crystal & symmetry & system & functional & remark & result \\
\hline
SnSiO4 & P-421m, tetragonal & (100) slab, 9.1 Å thick layer & PBE+D3 & - & theoretical energy gap 1.76 eV \\
Cd2PCl & P3m1, trigonal & - & PBEsol+D3 & - & ΔEf -0.33 eV per atom \\
Na2AgIn3S6 & C2/m & P substituting for S (site 2 of 2), 1 in 18 & r²SCANh & doubtful & net spin magnetization integrated over the cell 0.500 Bohr magnetons; maximum local spin moment 0.116 Bohr magnetons \\
In2Te5 & I4/m, tetragonal & (100) slab, 4.0 Å thick layer & DFT-PBEsol & - & E_surf 0.38 J/m² \\
BaSr2Ti3O9 & P-3m1 & - & DFT-r2SCAN & - & theoretical energy gap 2.23 eV \\
rock-salt YS & - & (001) slab, 16.6 Å thick layer & LDA (VWN) & doubtful: it includes the strain energy of another functional's geometry & E_surf 0.81 J/m² \\
Li2Ca & I4/mmm, tetragonal & (100) slab, 17.1 Å thick layer & DFT-PBE & - & theoretical energy gap 0.00 eV \\
LaSbOSe2 & P4/nmm, tetragonal & (100) slab, 4.1 Å thick layer & MACE-MPA-0 (machine-learned potential) & - & E_surf 0.28 J/m² \\
Al4Se3S & P3m1, trigonal & substitutional Cd impurity at the Al site (Cd_Al) (site 4 of 4), 1 out of 16 & PBE+D3(BJ) & - & ΔE_sub 1.44 eV \\
YF3 & Pm-3m, cubic & substitutional In impurity at the Y site (In_Y), 1 out of 8 & DFT-PBE & - & theoretical largest Eg near the Fermi energy 5.996 eV; theoretical occupied-unoccupied gap 5.996 eV \\
Al2AsBi & P3m1, trigonal & (11-20) slab, 6.4 Å thick layer & DFT-HSE06 & - & theoretical minimum vertical band gap 1.105 eV \\
PbCdSTe & R3m, rhombohedral & (11-20) slab, 4.2 Å thick layer & MACE-MPA-0 (machine-learned potential) & - & E_surf 0.08 J/m² \\